Calculated properties

Formula  Symmetry  System  Functional  Remark  Result
GaAlNAs  P3m1, No. 156  -  LAK  -  density of states within about 0.4 eV of the Fermi energy 0.056 states/eV per atom
A15 Ti3Ir  Pm-3n, No. 223  Fe_{Ir} center, 1 in 8  DFT-PBE  -  density of states within about 0.4 eV of the Fermi energy 1.374 states/eV per atom; spin polarisation in the vicinity of the Fermi level -0.15 %; total magnetization of the cell 0.133 Bohr magnetons; maximum site-projected spin moment 0.285 Bohr magnetons
TiTaNbC3  P3m1  -  MS2  -  density of states within about 0.4 eV of the Fermi energy 0.319 states/eV per atom
ordered HfSe1.5Te0.5  P3m1, No. 156  -  MS2  -  density of states within about 0.4 eV of the Fermi energy 0.163 states/eV per atom
NbP2O7  Pa-3  -  DFT (LDA)  doubtful  density of states within about 0.4 eV of the Fermi energy 0.416 states/eV per atom
Ce  Fm-3m, No. 225  -  r²SCAN+SOC  -  density of states within about 0.4 eV of the Fermi energy 2.354 states/eV per atom
D019 WCo3  -  substitutional vanadium on the W site, 1 in 6  DFT-PBE  doubtful: the average over energy may be far from the value at the Fermi level itself, and can even change the other way  density of states within about 0.4 eV of the Fermi energy 0.839 states/eV per atom; spin polarisation in the vicinity of the Fermi level -10.05 %
TaNbMn4  F-43m  neutral Nb vacancy, 24-atom cell  DFT-PBEsol  -  density of states within about 0.4 eV of the Fermi energy 1.392 states/eV per atom; maximum site-projected spin moment 0.001 Bohr magnetons
RuPtRh2Ni2  C2/m, No. 12  -  DFT-PBEsol  -  density of states within about 0.4 eV of the Fermi energy 1.576 states/eV per atom; energy of mixing ΔE_mix (reference states: RuRh3Ni2 and RuPt3Ni2, both in space group C2/m) -6.881 meV/atom
TiAl3  C2/m  neutral Ti-on-Al antisite (next to 7 Al and 5 Ti), 24-atom cell  DFT-PBEsol  -  density of states within about 0.4 eV of the Fermi energy 0.678 states/eV per atom
TaWMo2P4  Cm, No. 8  -  DFT-PBE  -  density of states within about 0.4 eV of the Fermi energy 0.461 states/eV per atom
NbS2  P63/mmc, No. 194  -  PBE+D3(BJ)  doubtful  density of states within about 0.4 eV of the Fermi energy 0.678 states/eV per atom
ordered Zr0.5Ti0.5GeSi  P2, No. 3  Hf_{Ti} center (10-fold site), 16.7% Hf  DFT-PBE  -  density of states within about 0.4 eV of the Fermi energy 0.367 states/eV per atom
TiMoS4  P-6m2, No. 187  Mo_{Ti}^{0} center, 24-atom cell  GFN1-xTB (tight binding)  doubtful: it relaxed to a cell whose proportions differ from the given one's by over 8%  density of states within about 0.4 eV of the Fermi energy 0.464 states/eV per atom
IrCo3  P-6m2, No. 187  -  DFT-PBE  -  density of states within about 0.4 eV of the Fermi energy 1.163 states/eV per atom; spin polarisation in the vicinity of the Fermi level -26.24 %; maximum site-projected spin moment 1.710 Bohr magnetons
SnGeSi  P3m1, No. 156  -  MS2  -  density of states within about 0.4 eV of the Fermi energy 0.043 states/eV per atom
SnSi2Ge3  P3m1, No. 156  V_{Si}^{0} center (site 2 of 2), 24-atom cell  WC  -  density of states within about 0.4 eV of the Fermi energy 0.230 states/eV per atom
HfZrTiN3  P3m1, No. 156  B_{N} center (next to 3 Hf and 3 Zr), 1 in 12  DFT-PBEsol  -  density of states within about 0.4 eV of the Fermi energy 0.341 states/eV per atom
Pt3Au  Pm-3m, No. 221  -  DFT-PBEsol  -  density of states within about 0.4 eV of the Fermi energy 1.052 states/eV per atom; Voigt–Reuss–Hill shear modulus 65.04 GPa; modulus of elasticity (Hill average) 180.1 GPa; Poisson's ratio (Voigt–Reuss–Hill average) 0.385; speed of sound (longitudinal, polycrystalline) 4.062 km/s; shear sound speed (polycrystalline) 1.758 km/s
ordered Mo0.5W0.5Te2  -  2D slab  AM05  -  density of states within about 0.4 eV of the Fermi energy 0.260 states/eV per atom
Ni3Zn  Pm-3m, No. 221  Cu_{Zn} center, 25% Cu  SCAN  -  density of states within about 0.4 eV of the Fermi energy 0.858 states/eV per atom; spin polarisation in the vicinity of the Fermi level -52.11 %; total magnetization of the cell 5.959 Bohr magnetons; maximum site-projected spin moment 0.522 Bohr magnetons
SnSiGe2S4Se4  Pm  neutral S vacancy (next to 1 Ge and 2 Si), 24-atom cell  r²SCAN+rVV10  doubtful  density of states within about 0.4 eV of the Fermi energy 0.090 states/eV per atom
TiTaSi4  Amm2, No. 38  V_{Si}^{0} center (site 3 of 4), 30-atom cell  DFT-PBEsol  -  density of states within about 0.4 eV of the Fermi energy 0.318 states/eV per atom
Hf2Ti2NbN5  Cm, No. 8  -  DFT (LDA)  -  density of states within about 0.4 eV of the Fermi energy 0.374 states/eV per atom
Zr2Ti2CN3  R3m, No. 160  -  DFT-r2SCAN  -  density of states within about 0.4 eV of the Fermi energy 0.331 states/eV per atom
AgCuNiSn  Pm, No. 6  In_{Ag} center (next to 2 Ag, 2 Cu, 4 Ni and 4 Sn), 25% In  DFT-r2SCAN  -  density of states within about 0.4 eV of the Fermi energy 0.396 states/eV per atom
ZrHfGe2Si2  C2  -  MS2  -  density of states within about 0.4 eV of the Fermi energy 0.327 states/eV per atom
HfSeTe  -  Sb_{Se} center in a sheet, 14.3% Sb  DFT (LDA)  -  density of states within about 0.4 eV of the Fermi energy 0.221 states/eV per atom
VGeH  P-6m2, No. 187  -  MS2  -  density of states within about 0.4 eV of the Fermi energy 0.405 states/eV per atom
AlCu  P-6m2, No. 187  V_{Al}^{0} center, 36-atom cell  DFT-PBE  doubtful  density of states within about 0.4 eV of the Fermi energy 0.228 states/eV per atom
Ti3Co3Si2Ge  P-6, No. 174  -  WC  -  density of states within about 0.4 eV of the Fermi energy 0.773 states/eV per atom; spin polarisation in the vicinity of the Fermi level 1.00 %; maximum site-projected spin moment 0.046 Bohr magnetons
BaSi2  P6/mmm, No. 191  Y_{Ba} center, 1 in 12  DFT-PBE  -  density of states within about 0.4 eV of the Fermi energy 0.518 states/eV per atom